Calculated properties

Task: estimate the LAK on r²SCAN geometries result for an O atom (bonded to 2 In, 1 Ga and 1 Zn; to 2 In and 1 Zn without the defect; 3.31 Å from the defect) at interstitial H (charge -1; as a hydroxyl; nearest metals Zn at 2.4 Å, Zn at 2.4 Å, In at 2.5 Å, Ga at 2.6 Å and In at 2.6 Å) in melt-quenched amorphous InGaZnO4 (quench rate 270 K/ps) (remark: such values missed their lab check; a learned potential made the glass; metals trap two of the electrons, and in HSE06 such forms are almost never as stable as charge +1).
Answer: oxygen-17 quadrupolar coupling C_Q -1.21 MHz